m-ZrO<sub>2</sub>, titanium–fluorine defect pair (Ti<sub>Zr</sub>–F<sub>O</sub>), charge 0, spin 1/2, on the O site with 3 Zr at a mean 2.09 Å, about C1 symmetry, nucleus: Zr with 7 O at 2.06 to 2.29 Å, 3.38 Å from the atom with the most spin
functional: r²SCAN on HSE06 geometries
remark: hardly checked against measurements for such a metal; the isotropic part is numerically unsure by about 3 MHz; the isotropic part lacks core polarization; in a test radical the isotropic part was over 25% off the all-electron value
isotropic component of the ⁹¹Zr hyperfine tensor: -3.86 MHz